{"compound": "bare (110)-oriented tungsten surface", "system": "surface W atom (bonded to 10 W, and to 2 N of the adsorbate; level with the adsorbate-free surface's top heavy atom; one of 2 alike) beside reacted N2O (split into N2 (on W) and O (on W)), areal coverage of 0.88 per square nanometer", "method": "r2SCAN on r2SCAN+rVV10 geometries", "remark": "other products may be lower", "ground-state QTAIM charge of W [e]": 0.36, "Bader atomic charge q(W) in the core-hole final state, hole charge counted [e]": -0.19}